Calculated properties

* lithium fluoride (100) (Fm-3m) on a magnesium germanium phosphide (001) (I-42d) substrate: r2SCAN+rVV10 work of separation 0.383 J/m², shortest interatomic distance across the interface 1.99 angstrom, dipole-induced potential shift at the interface -2.06 eV
* Pm-3m SrTiO3(100) on F-43m GaAs(100), fit 2: r2SCAN+rVV10 work of separation 1.32 J/m², shortest interatomic distance across the interface 1.87 angstrom, dipole-induced potential shift at the interface -0.426 eV
* Zr13Be4B22 in P-6, partner: Mg(0001): r2SCAN meta-GGA r2SCAN work of adhesion to Mg(0001) 3.68 J/m², Wad/W_coh with Mg(0001) (r2SCAN) 3.01
* calcium molybdate (112) (I4_1/a) on an yttrium niobate (22-1) (C2/c) substrate, fit 2: r2SCAN+rVV10 work of separation 2.09 J/m², shortest interatomic distance across the interface 2.33 angstrom, dipole-induced potential shift at the interface -0.261 eV
* germanium telluride (11-20) (R3m) contacted by niobium arsenide (001) (I4_1md): r2SCAN+rVV10 with HSE06 band edges (remark: this method failed a lab check: a barrier's change between two metals on one substrate) Schottky barrier height for electrons 0.659 eV
* Ga0.75In0.25As/AlSb0.1875As0.8125 heterojunction on Ga0.75In0.25As(001): HSE06+SOC conduction band offset ΔEc (positive if lower in Ga0.75In0.25As) 0.488 eV, valence band offset ΔEv (positive if lower in AlSb0.1875As0.8125) 0.277 eV, calculated bandgap of Ga0.75In0.25As 0.883 eV, calculated bandgap of AlSb0.1875As0.8125 1.65 eV
* titanium nitride (100) (Fm-3m) on a lithium antimonide (100) (Fm-3m) substrate: r2SCAN+rVV10 (remark: this method failed a lab check: work of separation) work of separation 0.968 J/m²
* ZrReSi in P-62m, partner: Zn(0001): DFT (PBEsol) work of adhesion to Zn(0001) (PBEsol) 3.16 J/m², PBEsol wetting ratio with Zn(0001) 3.27
* barium telluride (100) (Fm-3m) grown on Ca4P2O (001) (I4/mmm): r2SCAN+rVV10 with HSE06 band edges valence band offset ΔEv (positive if lower in Ca4P2O) -0.547 eV, conduction band offset ΔEc (positive if lower in Ca4P2O) -0.539 eV
* HoRh (100) (Pm-3m) on a gallium nitride (11-20) (P6_3mc) substrate: r2SCAN+rVV10 (remark: this method failed a lab check: work of separation) work of separation 2.48 J/m²
* Im-3m W(100) on I4/mmm MoSi2(001), fit 2: r2SCAN+rVV10 work of separation 5.93 J/m², shortest interatomic distance across the interface 2.66 angstrom, ΔΦ (W relative to MoSi2) -0.354 eV
* tin dioxide (100) (P4_2/mnm) contacted by aluminum diboride (0001) (P6/mmm): r2SCAN+rVV10 with HSE06 band edges (remark: this method failed a lab check: a barrier's change between two metals on one substrate) Schottky barrier height for electrons -0.465 eV, Schottky barrier height for holes 3.32 eV
* CoNi(101) surface in Pmma: r2SCAN meta-GGA surface energy γ 2.48 J/m²
* BaNbO3 (110) (Pm-3m) on a dimolybdenum nitride (001) (I4_1/amd) substrate, fit 3: r2SCAN+rVV10 work of separation 1.99 J/m², shortest interatomic distance across the interface 2.01 angstrom, ΔΦ (BaNbO3 relative to Mo2N) -0.717 eV
* titanium aluminide (101) on corundum-type alumina (0001): r2SCAN+rVV10 (remark: this method failed a lab check: a work of adhesion's change between two substrates) work of separation 1.52 J/m², effective work of adhesion min(W_sep, 2γ_metal) 1.52 J/m², Young contact angle θY 105 deg
* cadmium chloride (0001) (R-3m) contacted by HfRu (111) (Pm-3m): r2SCAN+rVV10 with HSE06 band edges (remark: this method failed a lab check: a barrier's change between two metals on one substrate) Schottky barrier height for electrons 0.476 eV, Schottky barrier height for holes 4.39 eV